{"compound": "amorphous SnO2-ZnO-GeO2 (28 mol% ZnO and 20 mol% GeO2, balance SnO2)", "method": "r²SCAN", "remark": "a learned potential made the glass", "DC dielectric constant": 13.009}
{"compound": "amorphous Fe49Co27Ta18B6", "method": "r²SCAN", "remark": "a learned potential made the glass", "harmonic heat capacity at 100 K [J/(g K)]": 0.181, "harmonic heat capacity at 150 K [J/(g K)]": 0.238, "harmonic heat capacity at 200 K [J/(g K)]": 0.268, "harmonic heat capacity at 250 K [J/(g K)]": 0.285, "harmonic heat capacity at room temperature [J/(g K)]": 0.296, "harmonic heat capacity at 400 K [J/(g K)]": 0.307}
{"compound": "amorphous In2O3-ZnO-Al2O3 (43.8 mol% ZnO and 12.5 mol% Al2O3, balance In2O3)", "method": "r²SCAN+rVV10", "remark": "a learned potential made the glass", "harmonic heat capacity at 500 K [J/(g K)]": 0.488, "harmonic heat capacity at 600 K [J/(g K)]": 0.503}
{"compound": "amorphous HfO2-Al2O3-Y2O3-La2O3 (13.2 mol% Al2O3, 9.9 mol% Y2O3 and 9.3 mol% La2O3, balance HfO2)", "method": "r²SCAN+rVV10", "remark": "a learned potential made the glass", "minimum thermal conductivity κ_min at room temperature from the Cahill model [W m-1 K-1]": 0.92, "Cahill–Pohl κ_min(T → ∞) [W m-1 K-1]": 1.0, "longitudinal speed of sound [km/s]": 4.97, "transverse sound velocity [km/s]": 2.63}
{"compound": "amorphous Al2O3-SiO2 (46.2 mol% SiO2, balance Al2O3)", "method": "r²SCAN with HSE06's shift", "remark": "a learned potential made the glass", "computed optical gap E_opt from Tauc extrapolation [eV]": 5.918, "optical constant n at 633 nm": 1.633}
{"compound": "amorphous Hf0.3333O0.6667", "system": "carbon in an interstitial position (C_i), site-averaged, EF at VBM, referenced to graphite", "method": "r²SCAN", "remark": "the same calculation in HSE06 failed its lab check; a learned potential made the glass", "defect formation energy (q = -2) [eV]": 10.16, "defect formation energy (q = -3) [eV]": 13.72, "defect formation energy (q = -4) [eV]": 16.60}
{"compound": "amorphous SiO2-GeO2-Al2O3 (29.8 mol% GeO2 and 10.5 mol% Al2O3, balance SiO2)", "method": "r²SCAN+rVV10", "remark": "a learned potential made the glass; the cells have voids; this method failed its lab check; its conductivities tend to be low", "Allen–Feldman (AF) thermal conductivity at room temperature [W m-1 K-1]": 0.769, "thermal diffusivity α at room temperature [mm²/s]": 0.438}
{"compound": "amorphous ZnO-In2O3-Ga2O3-SiO2 (20.9 mol% SiO2, 12.3 mol% In2O3 and 10.4 mol% Ga2O3, balance ZnO)", "method": "r²SCAN+rVV10", "remark": "a learned potential made the glass; this method failed its lab check; its conductivities tend to be low", "harmonic (Allen-Feldman) thermal conductivity at 100 K [W m-1 K-1]": 0.410, "harmonic (Allen-Feldman) thermal conductivity at 150 K [W m-1 K-1]": 0.519, "harmonic (Allen-Feldman) thermal conductivity at 200 K [W m-1 K-1]": 0.589, "harmonic (Allen-Feldman) thermal conductivity at 250 K [W m-1 K-1]": 0.637, "harmonic (Allen-Feldman) thermal conductivity at 400 K [W m-1 K-1]": 0.710, "harmonic (Allen-Feldman) thermal conductivity at 500 K [W m-1 K-1]": 0.733}